r2SCAN predicts that PtNi2Si2 [P4/mbm, no. 127] has an interband ε2 (0.5 eV) of 28, an interband ε2 (0.75 eV) of 26, an interband ε2 (1 eV) of 30, an interband ε2 (1.25 eV) of 29, an interband ε2 (1.5 eV) of 23 and an interband ε2 (2 eV) of 19. r2SCAN gives Nb4Ga2C [Fd-3m] an interband ε2 (0.5 eV) of 50, an interband ε2 (0.75 eV) of 47, an interband ε2 (1 eV) of 45, an interband ε2 (1.25 eV) of 37, an interband ε2 (1.5 eV) of 36 and an interband ε2 (2 eV) of 23. r2SCAN gives SnRuZr [P4/nmm, no. 129] an interband ε2 (0.5 eV) of 19, an interband ε2 (0.75 eV) of 19, an interband ε2 (1 eV) of 31, an interband ε2 (1.25 eV) of 16, an interband ε2 (1.5 eV) of 10 and an interband ε2 (2 eV) of 15. r2SCAN gives Cu3PtLa2 [Fmmm, no. 69] an interband ε2 (0.5 eV) of 43, an interband ε2 (0.75 eV) of 44, an interband ε2 (1 eV) of 41, an interband ε2 (1.25 eV) of 31, an interband ε2 (1.5 eV) of 17 and an interband ε2 (2 eV) of 7.2.